Simulation summary

compound & symmetry & theory & remark & Ca3SiO–Ca3SiS mixing energy (Imma endmembers as reference) [meV/atom] \\
\hline
Ca6Si2SO & C2/m & HSE & doubtful: the cell and its end members may not have kept one structure & 38.07 \\